Relaxed structures from a DFT study of these cases:
- an S vacancy with added F near the interface of amorphous SiO2 on monolayer MoS2
- an S vacancy near the interface of amorphous SiO2 on monolayer MoS2

They can include metastable forms and reference structures, such as a clean host or a free molecule. Learned potentials proposed many of the starting structures, and made any amorphous part.

A periodic cell (FH8Mo16O86S31Si41, charge +1), relaxed in HSE06+D3(BJ):
183
Lattice="12.6898 0 0 0 10.9897 0 0 0 22.2049" pbc="T T T"
S 0.878 0.05 1.545
S 4.089 0.05 1.548
S 12.004 2.749 1.532
S 2.484 2.785 1.525
S 5.656 2.751 1.545
S 0.927 5.546 1.536
S 4.048 5.54 1.547
S 10.422 5.518 1.544
S 7.24 0.022 1.564
S 10.411 0.016 1.555
S 8.829 2.759 1.554
S 7.233 5.507 1.558
S 2.498 8.29 1.589
S 5.654 8.278 1.562
S 8.831 8.273 1.554
S 11.998 8.271 1.56
Mo 0.903 1.871 3.059
Mo 4.066 1.871 3.062
Mo 7.242 1.855 3.101
Mo 10.42 1.852 3.092
Mo 2.483 4.609 3.063
Mo 5.632 4.592 3.082
Mo 8.836 4.592 3.085
Mo 12.026 4.6 3.064
Mo 7.245 7.35 3.084
Mo 10.416 7.349 3.089
Mo 0.897 7.361 3.099
Mo 4.077 7.357 3.107
Mo 2.485 10.148 3.092
Mo 5.652 10.11 3.107
Mo 8.825 10.091 3.097
Mo 12.003 10.104 3.097
F 2.482 2.786 4.285
S 7.245 0.025 4.643
S 10.406 0.015 4.621
S 0.9 0.073 4.624
S 4.059 0.081 4.623
S 5.628 2.769 4.622
S 8.838 2.77 4.633
S 12.033 2.783 4.593
S 0.911 5.505 4.615
S 4.05 5.501 4.622
S 7.236 5.507 4.616
S 10.431 5.506 4.611
S 2.483 8.302 4.631
S 5.672 8.265 4.629
S 8.825 8.252 4.628
S 11.996 8.269 4.634
O 11.115 1.449 7.083
H 4.516 8.628 7.165
O 4.532 9.574 7.309
H 10.722 0.664 7.47
O 10.967 4.025 7.675
H 10.146 8.3 7.703
O 9.588 9.093 7.686
H 12.016 6.947 7.763
O 0.613 2.774 7.909
O 11.093 6.707 7.856
Si 11.674 2.621 8.045
O 7.116 9.845 7.968
Si 5.582 10.105 8.426
O 5.241 0.674 8.642
Si 10.826 5.306 8.667
Si 8.34 9.081 8.715
O 3.066 2.155 8.851
O 7.941 7.576 9.144
Si 1.515 2.345 9.203
O 9.31 5.355 9.199
O 5.476 3.129 9.444
Si 4.526 1.836 9.497
O 6.607 5.387 9.496
O 11.361 2.256 9.604
O 0.876 0.922 9.72
O 11.979 5.144 9.779
Si 8.009 6.12 9.807
O 5.44 9.293 9.803
O 8.689 9.871 10.071
Si 5.52 4.497 10.295
O 4.044 5.133 10.262
Si 12.105 1.071 10.435
O 1.275 3.459 10.369
O 1.637 6.044 10.437
O 11.143 10.764 10.384
Si 0.565 4.87 10.726
O 3.668 7.636 10.705
Si 4.495 8.945 11.048
Si 9.645 10.716 11.023
O 9.075 1.248 11.126
O 4.375 1.515 11.07
Si 3.121 6.182 11.054
O 3.423 10.124 11.295
O 8.112 6.058 11.418
O 5.844 4.35 11.879
O 12.413 1.456 11.974
O 10.548 5.968 12.008
Si 3.711 0.494 12.125
O 9.139 3.659 12.204
O 0.168 4.994 12.302
O 5.46 8.774 12.337
Si 8.59 2.146 12.386
O 6.971 2.151 12.444
Si 9.138 5.279 12.384
O 0.718 10.065 12.508
O 9.669 10.081 12.515
O 2.331 1.135 12.648
O 3.096 5.948 12.661
O 12.497 7.609 12.759
Si 0.807 0.657 12.872
Si 11.867 6.132 12.92
Si 6.048 3.307 13.089
O 4.74 0.087 13.308
Si 0.669 8.767 13.466
Si 5.758 9.834 13.532
O 7.274 10.349 13.536
O 9.066 1.322 13.715
O 4.653 2.788 13.73
O 2.179 8.204 13.693
Si 8.831 10.695 13.774
O 8.864 5.596 13.931
Si 2.749 6.726 14.036
O 0.403 0.878 14.408
O 6.857 3.932 14.353
O 11.395 5.991 14.463
O 1.582 5.993 14.911
O 4.114 6.83 14.91
O 5.494 9.1 14.931
O 0.046 9.284 14.881
Si 9.895 6.042 15.085
Si 4.063 2.857 15.242
O 2.806 3.833 15.244
O 9.348 10.07 15.152
O 9.322 7.473 15.55
Si 0.266 10.741 15.56
O 3.591 1.409 15.764
Si 4.793 7.965 15.83
Si 6.756 3.694 15.952
Si 1.787 4.811 16.001
O 5.185 3.451 16.256
O 9.913 5.009 16.325
Si 9.23 8.91 16.263
O 7.585 2.368 16.407
O 1.638 10.722 16.401
O 11.767 0.22 16.502
O 0.498 3.933 16.483
O 3.645 8.683 16.716
O 7.363 4.923 16.823
O 5.912 7.404 16.875
Si 2.668 0.837 16.956
O 7.838 9.146 17.082
O 10.494 8.939 17.253
O 2.421 5.441 17.359
Si 8.842 4.908 17.529
O 9.602 1.127 17.562
O 1.87 2.03 17.689
Si 11.152 0.84 17.848
Si 8.355 2.1 17.817
Si 0.604 3.036 17.854
Si 6.653 8.41 17.929
O 3.606 0.063 18.015
Si 3.834 9.455 18.124
O 11.965 2.197 18.208
O 8.945 3.522 18.348
O 9.157 6.125 18.517
O 5.423 9.317 18.528
H 6.749 0.818 18.731
Si 11.121 9.105 18.727
O 12.635 8.526 18.758
O 7.35 1.532 18.948
Si 2.084 5.252 18.945
O 11.229 10.706 19.027
O 0.972 4.06 19.055
O 2.705 8.855 19.114
O 7.392 7.812 19.237
H 4.024 4.258 19.398
O 1.482 6.591 19.587
Si 8.864 7.241 19.643
Si 1.295 8.192 19.597
O 10.075 8.326 19.707
O 3.433 4.91 19.773
O 8.792 6.609 21.129
O 0.99 8.744 21.087
H 8.063 6.015 21.313
H 1.732 8.726 21.695

A periodic cell (FH8Mo16O86S31Si41, net moment 1 μB), relaxed in HSE06+D3(BJ):
183
Lattice="12.6898 0 0 0 10.9897 0 0 0 22.2049" pbc="T T T"
S 0.749 5.6 1.442
S 4.02 5.59 1.445
S 0.775 0.082 1.514
S 3.986 0.084 1.51
S 7.147 0.064 1.533
S 10.308 0.058 1.531
S 2.382 2.827 1.516
S 5.548 2.773 1.53
S 8.732 2.791 1.54
S 11.914 2.773 1.525
S 7.149 5.535 1.527
S 10.315 5.542 1.524
S 2.394 8.316 1.528
S 5.578 8.318 1.508
S 8.734 8.311 1.525
S 11.874 8.314 1.513
Mo 2.381 4.734 2.908
Mo 5.544 4.622 3.046
Mo 11.915 4.629 3.039
Mo 0.78 7.394 3.03
Mo 3.99 7.387 3.027
Mo 7.152 7.382 3.048
Mo 2.384 10.158 3.04
Mo 0.819 1.88 3.056
Mo 3.951 1.881 3.053
Mo 7.139 1.885 3.08
Mo 10.324 1.882 3.077
Mo 8.736 4.626 3.065
Mo 10.313 7.382 3.057
Mo 5.557 10.138 3.06
Mo 8.724 10.127 3.069
Mo 11.896 10.131 3.063
F 2.387 2.512 4.356
S 0.832 5.533 4.548
S 3.93 5.528 4.545
S 10.307 0.042 4.596
S 0.801 0.062 4.591
S 3.96 0.072 4.582
S 7.138 0.052 4.611
S 5.518 2.807 4.595
S 8.735 2.801 4.613
S 11.944 2.818 4.574
S 7.135 5.543 4.585
S 10.329 5.541 4.585
S 2.386 8.305 4.559
S 5.561 8.285 4.57
S 8.725 8.286 4.597
S 11.903 8.29 4.593
H 4.886 8.889 6.716
O 11.173 1.384 7.092
H 11.858 6.701 7.254
O 4.623 9.625 7.274
H 10.784 0.585 7.451
O 10.993 3.967 7.68
H 10.217 8.312 7.714
O 9.676 9.116 7.744
O 11.068 6.642 7.795
O 0.651 2.737 7.921
Si 11.713 2.567 8.038
O 7.186 9.846 8.002
Si 5.641 10.099 8.426
Si 10.852 5.264 8.644
O 5.302 0.655 8.735
Si 8.406 9.073 8.738
O 3.108 2.132 8.886
O 8.008 7.561 9.143
Si 1.552 2.322 9.213
O 9.353 5.323 9.23
Si 4.568 1.833 9.536
O 5.507 3.133 9.467
O 6.644 5.386 9.507
O 11.398 2.22 9.607
O 0.922 0.9 9.749
O 12.001 5.125 9.768
Si 8.053 6.107 9.808
O 5.459 9.243 9.778
O 8.725 9.84 10.12
Si 5.554 4.506 10.306
O 4.083 5.151 10.28
Si 12.145 1.049 10.446
O 1.304 3.443 10.374
O 1.661 6.029 10.447
O 11.186 10.739 10.416
Si 0.585 4.855 10.714
O 3.658 7.649 10.762
Si 4.525 8.946 11.037
Si 9.688 10.699 11.049
O 9.116 1.232 11.144
O 4.413 1.551 11.121
Si 3.137 6.179 11.07
O 3.478 10.149 11.286
O 8.14 6.056 11.424
O 5.875 4.354 11.894
O 12.446 1.443 11.988
O 10.575 5.974 12.009
Si 3.751 0.502 12.145
O 9.175 3.654 12.205
O 0.186 4.979 12.295
O 5.502 8.783 12.323
O 7.006 2.149 12.444
Si 8.625 2.142 12.391
Si 9.169 5.276 12.381
O 0.763 10.053 12.522
O 9.716 10.08 12.55
O 2.366 1.127 12.676
O 3.109 5.924 12.677
O 12.538 7.598 12.764
Si 0.841 0.648 12.884
Si 11.899 6.124 12.915
Si 6.08 3.301 13.093
O 4.767 0.075 13.334
Si 0.706 8.755 13.476
Si 5.795 9.824 13.531
O 7.306 10.354 13.538
O 9.093 1.328 13.73
O 4.688 2.78 13.743
O 2.213 8.19 13.714
Si 8.861 10.7 13.791
O 8.894 5.586 13.93
Si 2.777 6.707 14.051
O 0.43 0.866 14.419
O 6.893 3.916 14.361
O 11.426 5.987 14.46
O 1.614 5.982 14.938
O 4.148 6.81 14.916
O 5.548 9.067 14.921
O 0.075 9.271 14.888
Si 9.925 6.04 15.081
O 9.362 10.077 15.174
Si 4.098 2.845 15.254
O 2.847 3.828 15.265
O 9.347 7.473 15.536
Si 0.293 10.728 15.569
O 3.618 1.399 15.772
Si 4.832 7.949 15.829
Si 6.795 3.676 15.959
Si 1.823 4.799 16.027
O 5.227 3.428 16.267
O 9.947 5.009 16.321
Si 9.25 8.902 16.268
O 7.629 2.353 16.415
O 1.665 10.712 16.41
O 11.792 0.207 16.506
O 0.534 3.916 16.498
O 3.687 8.683 16.701
O 7.4 4.908 16.825
O 5.941 7.384 16.883
Si 2.699 0.824 16.966
O 7.857 9.129 17.087
O 10.514 8.929 17.251
O 2.452 5.422 17.388
Si 8.88 4.903 17.53
O 9.633 1.107 17.584
O 1.905 2.016 17.703
Si 8.396 2.093 17.83
Si 11.185 0.817 17.862
Si 0.636 3.019 17.87
Si 6.679 8.389 17.941
O 3.64 0.048 18.018
Si 3.861 9.437 18.124
O 11.998 2.176 18.214
O 8.996 3.515 18.342
O 9.189 6.126 18.507
O 5.448 9.296 18.532
O 12.667 8.495 18.704
Si 11.155 9.078 18.723
H 6.811 0.803 18.781
O 7.384 1.548 18.963
Si 2.109 5.236 18.976
O 11.271 10.678 19.03
O 0.999 4.04 19.071
O 2.725 8.83 19.092
O 7.421 7.797 19.245
H 3.962 4.133 19.569
O 1.506 6.581 19.597
Si 1.31 8.181 19.586
Si 8.893 7.222 19.655
O 10.112 8.301 19.701
O 3.447 4.899 19.817
O 0.953 8.772 21.038
O 8.828 6.582 21.125
H 8.037 6.12 21.409
H 1.609 8.681 21.737

A periodic cell (FH8Mo16O86S31Si41, charge -1), relaxed in HSE06+D3(BJ):
183
Lattice="12.6898 0 0 0 10.9897 0 0 0 22.2049" pbc="T T T"
S 10.151 0.006 1.449
S 8.557 2.784 1.447
S 11.688 2.805 1.37
S 0.642 10.927 1.38
S 6.981 0.036 1.484
S 3.83 0.086 1.5
S 2.239 2.783 1.474
S 5.393 2.771 1.487
S 0.709 5.508 1.496
S 3.807 5.521 1.493
S 6.988 5.535 1.472
S 10.179 5.531 1.479
S 11.762 8.22 1.474
S 2.253 8.255 1.516
S 5.41 8.299 1.497
S 8.582 8.278 1.484
Mo 0.579 1.806 2.789
Mo 3.814 1.923 3.043
Mo 7.005 1.871 3.013
Mo 10.158 1.868 2.955
Mo 2.279 4.578 3.05
Mo 5.419 4.617 3.016
Mo 8.581 4.608 2.996
Mo 11.769 4.594 2.982
Mo 0.661 7.331 3.035
Mo 3.837 7.36 3.03
Mo 7.006 7.361 3.016
Mo 10.171 7.354 3.019
Mo 2.227 10.117 2.996
Mo 5.401 10.14 3.036
Mo 8.571 10.102 3.01
Mo 11.761 10.072 2.965
F 2.653 3.021 4.444
S 10.186 0.028 4.492
S 0.652 0.107 4.476
S 11.842 2.737 4.451
S 8.612 2.781 4.533
S 10.183 5.504 4.528
S 5.423 8.286 4.544
S 11.764 8.275 4.55
S 7.002 0.049 4.56
S 3.771 0.082 4.55
S 5.436 2.791 4.556
S 0.655 5.467 4.56
S 3.845 5.537 4.563
S 7.012 5.525 4.55
S 2.24 8.29 4.554
S 8.586 8.273 4.554
H 11.074 1.284 6.324
H 4.922 9.047 6.588
O 4.661 9.71 7.236
O 11.104 1.275 7.285
H 10.133 9.785 7.481
O 11.009 3.941 7.688
O 11.187 6.565 7.699
H 10.684 7.391 7.729
O 9.726 8.973 7.796
O 0.668 2.682 7.913
O 7.216 9.838 8.03
Si 11.723 2.549 8.057
Si 5.661 10.095 8.425
Si 10.89 5.28 8.6
O 5.357 0.638 8.825
Si 8.426 9.061 8.768
O 3.145 2.108 8.893
O 8.048 7.547 9.147
Si 1.582 2.297 9.201
O 9.39 5.303 9.237
O 5.532 3.133 9.5
O 6.679 5.376 9.527
Si 4.595 1.832 9.571
O 11.45 2.216 9.639
O 5.431 9.167 9.725
O 0.97 0.878 9.767
O 12.027 5.119 9.751
Si 8.098 6.086 9.807
O 8.77 9.831 10.137
O 1.341 3.436 10.348
Si 5.593 4.504 10.341
O 4.13 5.163 10.322
O 11.229 10.72 10.441
Si 12.19 1.031 10.453
O 1.698 6.018 10.451
Si 0.61 4.844 10.681
O 3.664 7.647 10.871
Si 4.558 8.943 11.04
Si 3.155 6.161 11.112
Si 9.733 10.694 11.067
O 9.157 1.225 11.159
O 4.422 1.585 11.163
O 3.536 10.167 11.289
O 8.175 6.054 11.427
O 5.923 4.347 11.93
O 12.491 1.416 11.999
O 10.611 5.979 11.996
Si 3.788 0.507 12.173
O 9.215 3.653 12.216
O 0.215 4.957 12.27
O 5.588 8.82 12.289
Si 8.671 2.14 12.403
Si 9.21 5.277 12.378
O 7.051 2.139 12.457
O 0.827 10.028 12.546
O 9.748 10.075 12.568
O 2.403 1.109 12.728
O 3.1 5.866 12.713
O 12.593 7.582 12.752
Si 0.875 0.625 12.906
Si 11.943 6.111 12.889
Si 6.134 3.29 13.127
O 4.81 0.072 13.354
Si 0.754 8.726 13.493
Si 5.843 9.824 13.536
O 7.35 10.364 13.582
O 9.145 1.331 13.744
O 4.747 2.775 13.79
O 2.249 8.144 13.756
Si 8.909 10.704 13.816
O 8.94 5.599 13.925
Si 2.812 6.659 14.091
O 0.429 0.839 14.432
O 6.975 3.88 14.39
O 11.482 5.979 14.437
O 4.209 6.76 14.909
O 5.576 9.028 14.899
O 0.108 9.242 14.901
O 1.675 5.945 15.018
Si 9.987 6.04 15.068
O 9.422 10.081 15.193
Si 4.176 2.827 15.313
O 2.908 3.789 15.337
O 9.424 7.475 15.536
Si 0.353 10.696 15.584
O 3.726 1.374 15.833
Si 4.889 7.904 15.822
Si 6.876 3.656 15.994
Si 1.897 4.766 16.109
O 5.308 3.433 16.299
O 10.028 4.992 16.289
Si 9.288 8.897 16.28
O 1.762 10.676 16.353
O 7.7 2.331 16.462
O 11.893 0.167 16.575
O 0.607 3.887 16.583
O 3.737 8.619 16.7
O 7.498 4.89 16.841
O 6.013 7.343 16.856
Si 2.777 0.767 16.988
O 7.881 9.108 17.067
O 10.53 8.932 17.288
Si 8.988 4.888 17.521
O 2.533 5.385 17.469
O 9.721 1.077 17.628
O 1.952 1.935 17.726
Si 11.269 0.779 17.92
Si 8.492 2.08 17.858
Si 0.72 2.964 17.94
Si 6.729 8.345 17.939
O 3.667 10.943 18.048
Si 3.9 9.348 18.14
O 12.071 2.137 18.288
O 9.135 3.502 18.329
O 9.324 6.121 18.473
O 5.471 9.178 18.564
O 0.016 8.442 18.662
Si 11.203 9.042 18.747
O 7.426 1.5 18.916
O 1.099 3.968 19.148
Si 2.173 5.196 19.051
O 2.756 8.717 19.085
O 11.335 10.636 19.084
O 7.508 7.752 19.218
O 1.474 6.516 19.645
Si 1.323 8.123 19.585
Si 8.96 7.169 19.65
O 10.179 8.257 19.739
H 7.673 1.353 19.828
O 3.555 4.869 19.811
H 3.591 4.911 20.768
O 0.931 8.769 20.998
O 8.73 6.446 21.056
H 9.463 6.172 21.616
H 1.526 8.67 21.751

A periodic cell (FH8Mo16O86S31Si41, charge -2, net moment 1 μB), relaxed in HSE06+D3(BJ):
183
Lattice="12.6898 0 0 0 10.9897 0 0 0 22.2049" pbc="T T T"
S 0.911 0.946 1.17
S 2.458 3.816 1.209
S 11.935 3.816 1.167
S 7.262 1.03 1.288
S 10.419 1.016 1.256
S 4.122 1.135 1.34
S 5.623 3.751 1.348
S 8.812 3.789 1.269
S 0.966 6.502 1.313
S 4.062 6.502 1.324
S 7.225 6.517 1.322
S 10.435 6.527 1.315
S 8.844 9.246 1.298
S 12.024 9.224 1.282
S 2.519 9.264 1.304
S 5.683 9.263 1.298
Mo 0.842 2.829 2.576
Mo 2.496 0.138 2.788
Mo 5.707 0.104 2.834
Mo 8.845 0.101 2.812
Mo 12.036 0.092 2.765
Mo 7.293 2.844 2.832
Mo 10.423 2.884 2.765
Mo 8.834 5.601 2.834
Mo 12.029 5.583 2.797
Mo 0.926 8.339 2.836
Mo 7.263 8.336 2.847
Mo 4.091 8.358 2.834
Mo 10.443 8.352 2.834
Mo 3.937 3.012 2.87
Mo 2.516 5.543 2.868
Mo 5.669 5.609 2.861
S 10.461 1.042 4.278
S 0.932 1.122 4.265
S 4.057 1.1 4.343
S 12.107 3.73 4.27
S 2.498 9.306 4.346
S 7.28 1.026 4.365
S 5.683 3.764 4.379
S 8.877 3.77 4.362
F 2.871 4.082 4.394
S 0.912 6.477 4.371
S 4.087 6.539 4.382
S 7.264 6.51 4.393
S 10.454 6.5 4.351
S 5.68 9.27 4.354
S 8.861 9.269 4.365
S 12.04 9.286 4.355
H 4.777 9.516 6.232
H 10.931 1.148 6.349
H 9.147 8.765 6.645
O 4.402 9.717 7.101
O 11.091 1.117 7.305
O 9.267 8.376 7.524
H 10.505 7.056 7.695
O 10.96 3.746 7.83
O 0.63 2.478 8.037
O 11.175 6.423 7.994
O 6.902 9.409 8.047
Si 11.679 2.341 8.142
Si 5.355 9.765 8.373
Si 8.175 8.657 8.685
Si 10.842 5.067 8.763
O 3.094 1.813 9.024
O 5.255 0.234 9.068
Si 1.529 2.028 9.307
O 9.324 5.082 9.372
O 7.801 7.248 9.372
O 4.862 8.662 9.453
Si 4.51 1.477 9.74
O 11.402 1.954 9.723
O 5.484 2.748 9.695
O 6.614 4.978 9.695
O 0.911 0.6 9.837
O 11.989 4.863 9.9
O 8.773 9.561 9.872
Si 7.989 5.774 9.96
O 11.162 10.433 10.446
Si 12.122 0.737 10.504
O 1.299 3.144 10.482
Si 5.54 4.12 10.531
O 4.08 4.789 10.537
O 1.675 5.723 10.625
Si 0.571 4.552 10.813
Si 9.624 10.357 10.946
Si 4.437 8.617 10.985
O 9.002 0.867 11.121
O 4.301 1.238 11.329
Si 3.112 5.777 11.347
O 3.708 7.247 11.295
O 3.402 9.805 11.345
O 8.078 5.718 11.58
O 5.749 8.771 11.939
O 12.413 1.045 12.075
O 5.88 3.953 12.122
O 10.517 5.567 12.123
O 9.095 3.263 12.249
Si 3.676 0.106 12.282
Si 8.584 1.737 12.42
O 0.159 4.621 12.4
O 9.564 9.65 12.415
Si 9.106 4.878 12.478
O 6.969 1.714 12.585
O 0.71 9.636 12.673
O 2.302 0.7 12.859
O 2.954 5.403 12.924
O 12.422 7.223 12.931
Si 0.767 0.239 13.001
Si 11.839 5.721 13.023
Si 6.064 2.855 13.29
Si 5.842 9.449 13.41
O 4.703 10.608 13.444
Si 0.625 8.351 13.646
O 9.169 0.901 13.703
O 7.295 10.051 13.68
Si 8.885 10.28 13.755
O 4.659 2.36 13.938
O 2.1 7.723 13.909
O 8.834 5.145 14.034
Si 2.659 6.242 14.274
O 0.328 0.486 14.523
O 5.591 8.341 14.537
O 6.91 3.385 14.574
O 11.386 5.51 14.561
O 12.686 8.908 15.045
O 4.049 6.328 15.1
O 9.474 9.584 15.072
O 1.525 5.565 15.227
Si 9.888 5.564 15.176
Si 4.054 2.435 15.448
O 2.82 3.442 15.471
O 9.365 7.012 15.645
Si 4.891 7.544 15.739
Si 0.199 10.382 15.702
O 3.533 1 15.951
Si 6.769 3.191 16.178
Si 1.799 4.374 16.292
Si 9.287 8.5 16.258
O 9.898 4.476 16.361
O 5.195 2.987 16.455
O 3.88 8.539 16.513
O 1.553 10.364 16.569
O 11.688 10.906 16.602
O 7.579 1.877 16.698
O 0.507 3.49 16.745
O 6.003 7.035 16.808
O 7.381 4.449 16.996
O 7.87 8.802 17.001
Si 2.627 0.425 17.159
O 10.52 8.577 17.276
Si 8.892 4.454 17.627
O 2.449 4.958 17.658
O 9.586 0.65 17.898
O 1.862 1.602 17.944
Si 6.731 8.031 17.893
Si 11.163 0.406 18.042
Si 8.373 1.678 18.108
Si 0.598 2.604 18.126
Si 3.92 9.02 18.065
O 3.563 10.59 18.171
O 11.953 1.762 18.436
O 9.041 3.111 18.501
O 9.285 5.744 18.463
O 5.48 8.866 18.522
O 0.015 7.994 18.622
Si 11.219 8.629 18.733
O 2.792 8.174 18.846
O 11.379 10.205 19.116
O 7.311 1.158 19.194
Si 2.07 4.8 19.246
O 7.518 7.427 19.155
O 0.921 3.634 19.323
Si 1.364 7.764 19.527
Si 8.945 6.807 19.631
O 10.185 7.863 19.719
O 1.444 6.175 19.797
O 3.408 4.382 20.027
H 7.503 1.152 20.133
O 1.085 8.658 20.819
H 3.356 4.239 20.979
O 8.739 6.05 21.009
H 1.723 8.793 21.533
H 9.39 6.16 21.719

A periodic cell (FH8Mo16O86S31Si41, charge -2, net moment 1 μB), relaxed in HSE06+D3(BJ):
183
Lattice="12.6898 0 0 0 10.9897 0 0 0 22.2049" pbc="T T T"
S 5.77 3.116 1.244
S 4.079 0.282 1.261
S 7.281 0.341 1.322
S 8.888 3.112 1.341
S 0.881 5.845 1.339
S 4.101 5.836 1.297
S 5.69 8.562 1.323
S 10.452 0.349 1.367
S 0.905 0.394 1.394
S 2.482 3.086 1.36
S 12.052 3.08 1.401
S 7.294 5.85 1.362
S 10.468 5.845 1.391
S 2.497 8.58 1.381
S 8.871 8.589 1.355
S 12.011 8.599 1.38
Mo 4.186 2.17 2.676
Mo 7.282 2.191 2.844
Mo 2.509 4.942 2.808
Mo 5.702 4.907 2.839
Mo 5.67 10.409 2.829
Mo 10.428 2.184 2.902
Mo 8.866 4.931 2.901
Mo 12.023 4.916 2.931
Mo 4.102 7.646 2.86
Mo 0.904 7.665 2.897
Mo 7.279 7.676 2.881
Mo 10.44 7.683 2.915
Mo 2.507 10.431 2.88
Mo 8.847 10.418 2.881
Mo 12.028 10.423 2.918
Mo 0.913 2.198 2.98
S 4.091 0.451 4.329
S 10.42 0.344 4.418
S 7.234 0.354 4.38
S 5.614 3.08 4.353
S 8.823 3.094 4.426
S 0.961 5.808 4.425
S 4.095 5.772 4.387
S 7.251 5.835 4.408
S 2.521 8.579 4.404
S 5.667 8.587 4.381
S 8.836 8.6 4.429
S 0.943 0.329 4.458
F 2.012 3.006 4.489
S 11.979 3.09 4.462
S 10.438 5.849 4.452
S 12.031 8.585 4.453
H 4.982 9.351 6.293
H 10.899 1.004 6.426
H 10.918 6.286 6.718
O 4.636 9.847 7.047
O 11.01 1.168 7.372
O 10.912 6.475 7.669
H 10.098 8.116 7.723
O 10.872 3.835 7.75
O 9.537 8.906 7.755
O 0.564 2.612 7.938
Si 11.622 2.447 8.088
O 7.086 9.749 8.129
Si 5.511 10.016 8.366
Si 10.75 5.179 8.635
Si 8.322 8.95 8.79
O 3.055 2.046 8.947
O 5.24 0.509 8.96
Si 1.487 2.244 9.22
O 9.286 5.235 9.336
O 7.87 7.464 9.255
O 5.032 8.951 9.492
Si 4.485 1.732 9.649
O 5.438 3.021 9.594
O 6.569 5.255 9.608
O 11.382 2.171 9.698
O 11.947 5.16 9.731
O 0.896 0.83 9.816
Si 7.967 6.005 9.884
O 8.714 9.713 10.163
O 1.237 3.414 10.339
Si 5.491 4.389 10.433
O 4.028 5.053 10.434
Si 12.113 0.971 10.496
O 1.625 5.987 10.508
O 11.164 10.657 10.479
Si 0.515 4.82 10.674
Si 4.462 8.864 10.973
O 3.64 7.522 11.143
Si 9.659 10.599 11.075
O 9.056 1.124 11.187
O 4.294 1.505 11.245
Si 3.061 6.05 11.234
O 3.436 10.07 11.303
O 8.037 5.962 11.505
O 5.827 4.231 12.025
O 10.482 5.894 12.028
O 5.692 8.916 12.037
O 12.424 1.331 12.052
Si 3.692 0.384 12.225
O 9.11 3.557 12.242
O 0.094 4.891 12.258
Si 8.586 2.037 12.436
Si 9.09 5.178 12.421
O 6.965 2.022 12.525
O 0.727 9.921 12.617
O 9.696 9.988 12.586
O 2.318 0.974 12.818
O 2.918 5.69 12.818
O 12.451 7.503 12.815
Si 11.822 6.02 12.909
Si 0.781 0.519 12.968
Si 6.046 3.161 13.21
Si 5.835 9.723 13.434
O 4.726 10.91 13.39
Si 0.633 8.624 13.569
O 7.305 10.322 13.617
O 9.107 1.247 13.773
O 2.108 8.002 13.842
Si 8.873 10.618 13.838
O 4.658 2.651 13.879
O 8.831 5.487 13.972
Si 2.669 6.518 14.184
O 0.327 0.745 14.49
O 6.896 3.73 14.477
O 11.387 5.832 14.456
O 5.595 8.727 14.664
O 4.084 6.611 14.973
O 12.684 9.159 14.975
O 1.551 5.83 15.15
Si 9.9 5.909 15.099
O 9.379 9.969 15.207
Si 4.08 2.715 15.399
O 2.829 3.699 15.439
O 9.379 7.358 15.567
Si 4.863 7.795 15.746
Si 0.232 10.618 15.654
O 3.601 1.266 15.906
Si 6.793 3.518 16.083
Si 1.81 4.653 16.235
O 9.933 4.833 16.295
Si 9.241 8.788 16.299
O 5.225 3.295 16.386
O 1.625 10.594 16.454
O 11.763 0.12 16.62
O 7.619 2.205 16.578
O 3.788 8.685 16.554
O 0.522 3.769 16.702
O 5.955 7.25 16.822
O 7.412 4.769 16.906
Si 2.666 0.667 17.079
O 7.824 9 17.069
O 10.476 8.839 17.31
Si 8.918 4.78 17.551
O 2.449 5.265 17.593
O 9.622 0.967 17.778
O 1.874 1.837 17.844
Si 6.668 8.23 17.931
Si 11.181 0.675 18.012
Si 8.409 1.993 17.987
Si 0.635 2.858 18.067
Si 3.857 9.243 18.078
O 3.573 10.832 18.115
O 11.987 2.026 18.398
O 9.073 3.423 18.401
O 9.285 6.065 18.413
O 5.411 9.065 18.546
O 12.627 8.289 18.688
Si 11.137 8.916 18.782
O 2.706 8.478 18.897
O 7.337 1.464 19.061
O 11.296 10.502 19.134
Si 2.09 5.091 19.185
O 7.43 7.625 19.214
O 1.011 3.865 19.269
Si 8.893 7.042 19.642
Si 1.289 8.022 19.569
O 1.391 6.421 19.757
O 10.082 8.156 19.752
O 3.469 4.766 19.942
H 7.541 1.41 19.995
H 3.532 4.88 20.894
O 1.033 8.847 20.91
O 8.812 6.164 20.958
H 8.128 6.205 21.641
H 1.649 8.796 21.656
